Simulation summary

Task: estimate the r2SCAN ΔSCF result for a complex of the Na interstitial and an Al-for-Si substitution in alpha-quartz SiO$_{2}$ (space group P3$_{2}$21) (charge 0, atom: Na with 6 O at 2.16 to 2.65 Å, part of the defect) (remark: such values missed their lab check, which had only other elements).
Answer: Na 1s binding energy minus that of interstitial sodium in charge state +1 -1.21 eV, Na 1s BE shift due to initial-state effects, relative to the Na_i defect at q = +1 -1.18 eV and final-state contribution to the Na 1s core-level shift relative to interstitial Na in charge state +1 -0.03 eV